Q: What does r²SCAN give for V2MnCaK2O8 (P-3m1, no. 164) (remark: doubtful)?
A: The mh* (harmonic average over directions) is 7.626 mₑ.

Task: estimate the GGA-PBEsol result for PtSiCSn (Pmm2, no. 25).
Answer: cell volume per atom 16.9 A^3/atom

Task: estimate the GGA-PBEsol result for hexagonal TaB2 (-1% uniaxial strain along [0001]).
Answer: D(E) averaged from about 0.2 eV below to about 0.2 eV above EF 0.316 states/eV per atom, mean Fermi velocity ⟨vF⟩ 9.047 10⁵ m/s, E(ε) − E(0) 1.108 meV/atom and uniaxial stress (tension positive) -3.762 GPa

Q: What does GGA-PBEsol give for Ir7Ru (Fm-3m, no. 225)?
A: The cell volume per atom is 14.0 A^3/atom.

Task: estimate the GGA-PBEsol result for Pt5Co3Ti (Imm2, no. 44).
Answer: D(E) averaged from about 0.2 eV below to about 0.2 eV above EF 1.136 states/eV per atom, spin polarisation in the vicinity of the Fermi level -46.91 % and highest spin moment of any atom 1.579 μ_B

Task: estimate the HSE result for ordered Cd0.6Mg0.4S0.2Te0.8 (Cm, no. 8).
Answer: cell volume per atom 32.4 A^3/atom

Task: estimate the HSE06+BSE result for Y2Ba2O5 (P4/mmm, no. 123).
Answer: refractive index at 589 nm including excitonic effects 2.064

Task: estimate the r2SCAN+rVV10 result for MoHgF6 (P6_3/mmc, no. 194).
Answer: median optical excitation energy 0.931 eV